Calculated properties

Compound, Case, Method, Remark, Result
reaction Mo(N(CH3)2)* → Mo* + N(CH3)2* on Mo/Si-terminated tetragonal MoSi2(110), -, harmonic transition-state theory on r2SCAN+rVV10//rev-vdW-DF2, the same calculation in rev-vdW-DF2 missed its lab check on barriers, decadic logarithm of the forward rate coefficient in s⁻¹ at 200 °C 0.9; decadic logarithm of the forward rate coefficient in s⁻¹ at 300 °C 2.8; decadic logarithm of the forward rate coefficient in s⁻¹ at 400 °C 4.2; log10 of the reverse reaction rate per site in s⁻¹ at unit coverages and 300 °C 9.4
reaction MoH2(EtCp)2* + O* → MoH2(EtCp)* + cyclo[C(CH2CH3)(O)CHCHCHCH]* on Mo(110), -, harmonic transition-state theory on rev-vdW-DF2, "this method missed its lab check on barriers; an adsorbate's ring lies on the surface, and has nearly left its metal; the saddle is only one stage's, and another may be higher; the barrier may be too low, as DFT didn't follow the whole path; DFT didn't follow the whole path", "log10 k_fwd (s⁻¹ per site, unit coverages) at 200 °C -8.8; log10 k_fwd (s⁻¹ per site, unit coverages) at 300 °C -5.1; log10 k_fwd (s⁻¹ per site, unit coverages) at 400 °C -2.5"
reaction Cu(iPr-amd)* → Cu(CH3CH(CH2)NC(CH3)NCH(CH3)CH3)* + H* on Al-terminated θ-CuAl2(001) precovered with 5.5 C2H5 per nm², "1.83 nm² cell, iPr-amd: N,N'-diisopropylacetamidinate", harmonic transition-state theory on RPBE//rev-vdW-DF2, "the surface itself rearranges; the layer rearranges into a higher form than its reference, and a lower one may exist; an adsorbed state may be short-lived; may be too fast, as any rise to the separated fragments isn't counted; the reactant is unbound in this method, so this means little", decadic logarithm of the forward rate coefficient in s⁻¹ at 200 °C -8.3; decadic logarithm of the forward rate coefficient in s⁻¹ at 300 °C -4.7; decadic logarithm of the forward rate coefficient in s⁻¹ at 400 °C -2.1
the reaction Ru(PhEt)* → Ru* + PhEt* on Ru(10-15), PhEt: ethylbenzene, harmonic transition-state theory on rev-vdW-DF2, "this method missed its lab check on barriers; an adsorbate's ring lies on the surface, and has nearly left its metal; the barrier may be too low, as DFT didn't follow the whole path", decadic logarithm of the forward rate coefficient in s⁻¹ at 200 °C 3.4; decadic logarithm of the forward rate coefficient in s⁻¹ at 300 °C 5.0; decadic logarithm of the forward rate coefficient in s⁻¹ at 400 °C 6.2
reaction Rh(EtCp)(CO)2* → Rh(cyclo[C(CHCH3)CHCHCHCH])(CO)2* + H* on Rh(111) precovered with 7.6 CO per nm², slab cell with a surface area of 1.57 nm², harmonic transition-state theory on RPBE//rev-vdW-DF2, "may be too fast, as any rise to the separated fragments isn't counted", decadic logarithm of the forward rate coefficient in s⁻¹ at 200 °C -4.1; decadic logarithm of the forward rate coefficient in s⁻¹ at 300 °C -1.3; decadic logarithm of the forward rate coefficient in s⁻¹ at 400 °C 0.7
Hf(NH2)F3(ads) → Hf(NH2)F2(ads) + F(ads) on HfN(100) with mixed Hf/N termination, -, harmonic transition-state theory on r2SCAN+rVV10//rev-vdW-DF2, the same calculation in rev-vdW-DF2 missed its lab check on barriers, decadic logarithm of the forward rate coefficient in s⁻¹ at 200 °C -0.3; decadic logarithm of the forward rate coefficient in s⁻¹ at 300 °C 2.1; decadic logarithm of the forward rate coefficient in s⁻¹ at 400 °C 3.8; log10 of the reverse reaction rate per site in s⁻¹ at unit coverages and 300 °C 5.1
"*IrF6 → *IrF5 + *F on NH*-precovered Ir(211), 7.3 NH* nm⁻²", slab cell with a surface area of 1.09 nm², harmonic transition-state theory on optB88-vdW//rev-vdW-DF2, "the same calculation in rev-vdW-DF2 missed its lab check on clean surfaces' barriers; includes a transfer of charge that depends on the cell, and is probably overstated; the layer rearranges into a higher form than its reference, and a lower one may exist; may be too fast, as any rise to the separated fragments isn't counted", decadic logarithm of the forward rate coefficient in s⁻¹ at 200 °C 2.8; decadic logarithm of the forward rate coefficient in s⁻¹ at 300 °C 4.3; decadic logarithm of the forward rate coefficient in s⁻¹ at 400 °C 5.5
"Ru(CO)5(ads) → Ru(CO)4(ads) + CO(ads) on RuAl(100) (Al termination, Al precoverage 14.9 nm⁻²)", slab cell with a surface area of 1.61 nm², harmonic transition-state theory on rev-vdW-DF2, "this method missed its lab check on clean surfaces' barriers; an adsorbed state may be short-lived; the surface itself rearranges; the layer is metastable; may be too fast, as any rise to the separated fragments isn't counted; further bonds break past the saddle", decadic logarithm of the forward rate coefficient in s⁻¹ at 200 °C 10.7; decadic logarithm of the forward rate coefficient in s⁻¹ at 300 °C 11.0; decadic logarithm of the forward rate coefficient in s⁻¹ at 400 °C 11.3
"CH3CH(CH2)CH3(ads) → CH3C(CH2)CH3(ads) + H(ads) on Al3Ta(110) (Al termination, Al precoverage 17.2 nm⁻²)", slab cell with a surface area of 1.4 nm², harmonic transition-state theory on rev-vdW-DF2, this method missed its lab check on clean surfaces' barriers; the surface itself rearranges, decadic logarithm of the forward rate coefficient in s⁻¹ at 200 °C 3.4; decadic logarithm of the forward rate coefficient in s⁻¹ at 300 °C 5.2; decadic logarithm of the forward rate coefficient in s⁻¹ at 400 °C 6.4
"fragmentation of surface-bound CH3CNCH2 into CH3CN and CH2 adsorbates on NiSi(010) (Ni and Si in the terminating layer, unit cell edges b < a < c)", -, harmonic transition-state theory on r2SCAN+rVV10//rev-vdW-DF2, the same calculation in rev-vdW-DF2 missed its lab check on barriers, decadic logarithm of the forward rate coefficient in s⁻¹ at 200 °C 2.2; decadic logarithm of the forward rate coefficient in s⁻¹ at 300 °C 4.3; decadic logarithm of the forward rate coefficient in s⁻¹ at 400 °C 5.8; log10 of the reverse reaction rate per site in s⁻¹ at unit coverages and 300 °C -2.3
reaction Ti(CH3)2Cp2* → Ti(cyclo[CCHCHCHCH])(CH3)2(Cp)* + H* on Si/Ti-terminated Ti5Si3(0001), -, harmonic transition-state theory on rev-vdW-DF2, "this method missed its lab check on barriers; the program warned about an electronic state; the barrier may be too low, as DFT didn't follow the whole path", decadic logarithm of the forward rate coefficient in s⁻¹ at 200 °C 8.7; decadic logarithm of the forward rate coefficient in s⁻¹ at 300 °C 9.4; decadic logarithm of the forward rate coefficient in s⁻¹ at 400 °C 9.9; log10 of the reactive sticking coefficient at 300 °C 0.0
"SiH2I2(ads) → SiH2I(ads) + I(ads) on TaSi2(10-12) (Si termination, Br precoverage 7.9 nm⁻²)", slab cell with a surface area of 1.53 nm², harmonic transition-state theory on RPBE//rev-vdW-DF2, "the surface itself rearranges; an adsorbed state may be short-lived; it may split as it lands; the layer has a lower arrangement that the search missed; the layer rearranges into a higher form than its reference, and a lower one may exist; may include a further rebuilding of the surface; only an estimate, as no saddle converged; the reactant is unbound in this method, so this means little", decadic logarithm of the forward rate coefficient in s⁻¹ at 200 °C -27.4; decadic logarithm of the forward rate coefficient in s⁻¹ at 300 °C -20.5; decadic logarithm of the forward rate coefficient in s⁻¹ at 400 °C -15.7
SiH3CH3* → SiH2CH3* + H* over Si-terminated Mo3Si(110) in the presence of 3.7 N(CH3)2 per nm², slab cell with a surface area of 1.35 nm², harmonic transition-state theory on rev-vdW-DF2, "this method missed its lab check on clean surfaces' barriers; the layer rearranges into a higher form than its reference, and a lower one may exist; the search may have missed a lower arrangement of the layer", "decadic logarithm of the forward rate coefficient in s⁻¹ at 200 °C 9.2; decadic logarithm of the forward rate coefficient in s⁻¹ at 300 °C 10.0; decadic logarithm of the forward rate coefficient in s⁻¹ at 400 °C 10.5; log10 of the reverse reaction rate per site in s⁻¹ at unit coverages and 300 °C 9.7; log₁₀ of the reaction probability per gas-surface collision at 300 °C, without blocking by the layer 0.0"
the reaction Rh(CH2CHCH2)(CO)2* → Rh(CH2CHCH)(CO)2* + H* on Si-terminated MnP-type RhSi(011) (axes b < a < c) precovered with 12.6 H per nm², 1.58 nm² cell, harmonic transition-state theory on RPBE//rev-vdW-DF2, "the layer rearranges into a higher form than its reference, and a lower one may exist; may be too fast, as any rise to the separated fragments isn't counted; the reactant is unbound in this method, so this means little", decadic logarithm of the forward rate coefficient in s⁻¹ at 200 °C -5.6; decadic logarithm of the forward rate coefficient in s⁻¹ at 300 °C -2.2; decadic logarithm of the forward rate coefficient in s⁻¹ at 400 °C 0.2
Mo(C6H6)2(NH3)* → Mo(C6H6)2* + NH3* on the Mo/N-terminated β-Mo2N(001) surface, -, harmonic transition-state theory on rev-vdW-DF2, "this method missed its lab check on barriers; an adsorbate's ring lies on the surface, and has nearly left its metal; no saddle, as the path falls straight to the products", decadic logarithm of the forward rate coefficient in s⁻¹ at 200 °C -8.9; decadic logarithm of the forward rate coefficient in s⁻¹ at 300 °C -4.7; decadic logarithm of the forward rate coefficient in s⁻¹ at 400 °C -1.7
the reaction Co(CH2CHCH2)(CO)3* → Co(CH2CHCH)(CO)3* + H* on Si-terminated CoSi2(111) precovered with 16.1 Si per nm², 1.49 nm² cell, harmonic transition-state theory on r2SCAN+rVV10//rev-vdW-DF2, "the same calculation in rev-vdW-DF2 missed its lab check on clean surfaces' barriers; the barrier may be too low, as DFT didn't follow the whole path; may be too fast, as any rise to the separated fragments isn't counted", decadic logarithm of the forward rate coefficient in s⁻¹ at 200 °C 7.3; decadic logarithm of the forward rate coefficient in s⁻¹ at 300 °C 8.3; decadic logarithm of the forward rate coefficient in s⁻¹ at 400 °C 9.0; log10 of the reactive sticking coefficient at 300 °C -0.2